| compound | system | method | remark | result |
|---|---|---|---|---|
| (101)-oriented α-cristobalite SiO2 with 4.9 single surface silanol groups per square nanometer | etch step (*O)ZrF3 + HF(g) → *OH + ZrF4(g) (HF breaking the last Zr-O back bond; once the site has reacted with 2 HF; Zr in place of the reacting Si atom; the site also has a dative bond to *OH), 1.63 nm² cell | HSE06-D3(BJ)//r²SCAN+rVV10 with a ωB97M-V cluster correction | not checked against measurements | energy of adsorption before reaction (negative = favourable) -0.53 eV; relative energy of the separated products (separated reactants = 0) 1.08 eV; energy of reaction from infinitely separated reactants to surface-bound products prior to desorption -0.70 eV; E_des of the gaseous product 1.78 eV |
| bare AlN(11-20) | reaction SiH2Cl2(g) → SiH2Cl* + Cl* (dissociative adsorption; SiH2Cl goes to the N atom and Cl to the Al atom) at two bonded surface atoms (bare Al and bare N), 1.07 nm² cell | r²SCAN+rVV10 | not checked against measurements | pre-reaction adsorption energy (negative = energetically favorable) -2.63 eV; energy of reaction from isolated reactants to product -3.03 eV |
| β-Si3N4(0001) surface with 6.0 OH/nm² and 6.0 NH/nm² | reaction O-H* + AlMe3 → O-AlMe2* + CH4 (first ligand exchange), 1.50 nm² cell | RPBE//r²SCAN+rVV10 | not checked against measurements | pre-reaction adsorption energy (negative = energetically favorable) -0.10 eV; ΔE from infinitely separated reactants to infinitely separated products -1.52 eV; overall reaction energy at the most favourable site found (isolated reactants → isolated products) -1.19 eV; net energy change for adsorption plus surface reaction, starting from separated reactants and excluding product desorption -1.38 eV; energy of desorption of the volatile reaction product -0.14 eV |
| Ge(111) with one H on each top Ge atom | etch step Br2(g) → Br (on a further Ge) + Br (on the site's own Ge), with the surface's Ge-Ge and Ge-Ge (the named bond) parted (the first reaction of Br2 near the Ge-Ge back bond of (*Ge)2GeBr2; once the site has reacted with 1 HBr), 1.25 nm² cell | rev-vdW-DF2//r²SCAN+rVV10 | not checked against measurements | adsorption energy of the reactant in the initial state, negative when bound -0.48 eV; E(product) − E(separated reactants) -0.36 eV |
| otherwise H-saturated 3C-SiC(001)-2×1 slab | reaction NH3(g) → NH2* + H* (dissociative adsorption) at the two atoms of one dimer (bare Si and bare Si), 1.52 nm² cell | rev-vdW-DF2//r²SCAN+rVV10 | not checked against measurements | ΔE_ads before reaction (negative if bound) -1.59 eV; energy of the product relative to the separated reactants -3.15 eV |
| 2×1-reconstructed Si(100) surface with each dimer atom capped by a single hydrogen atom | reaction Si-H* + In(acac)3 → Si-In(acac)2* + Hacac (ligand exchange on a hydrogen-ended surface), 1.18 nm² cell | HSE06-D3(BJ)//r²SCAN+rVV10 with a ωB97M-V cluster correction | not checked against measurements | pre-reaction adsorption energy (negative = energetically favorable) -0.92 eV; ΔE from infinitely separated reactants to infinitely separated products -0.29 eV; net energy change for adsorption plus surface reaction, starting from separated reactants and excluding product desorption -0.72 eV; energy of desorption of the volatile reaction product 0.43 eV |
| F-terminated Si0.5Ge0.5(100)-(2×1) surface with one F per dimer atom | etch step F2(g) → F (on a further Si and a further Ge) + F (on the site's own Ge), with the surface's Si-Ge parted (the first reaction of F2 near the Ge-Ge back bond of (*Ge)GeF3; once the site has reacted with 2 F2), 1.22 nm² cell | HSE06-D3(BJ)//r²SCAN+rVV10 | not checked against measurements; one random arrangement of the alloy | adsorption energy of the reactant in the initial state, negative when bound -0.04 eV; E(product) − E(separated reactants) -5.77 eV |
| hydroxylated α-Al2O3(0001) slab carrying 15.3 bridging OH groups per square nanometre | reaction O-H* + Al(iPr)3 → O-Al(iPr)2* + C3H8 (first ligand exchange), 1.37 nm² cell | r²SCAN+rVV10 | not checked against measurements | pre-reaction adsorption energy (negative = energetically favorable) -1.69 eV; ΔE from infinitely separated reactants to infinitely separated products -2.83 eV; overall reaction energy at the most favourable site found (isolated reactants → isolated products) -3.02 eV; net energy change for adsorption plus surface reaction, starting from separated reactants and excluding product desorption -3.26 eV; energy of desorption of the volatile reaction product 0.42 eV |